DFT results

1. La2IrGaSb (lanthanum iridium gallium antimonide) (space group #123), using the La2CoGaSb cell parameters: r2SCAN mean nearest-neighbour (NN) spacing 2.673 Å, average distance from the Ir site to its 2 nearest neighbors 2.293 Å
2. CaV2PdO8 (calcium vanadium palladium oxide) (space group #147): PET-MAD-S 1.6 (machine-learned potential) (remark: without LO-TO splitting) highest optical phonon frequency at Γ 991 1/cm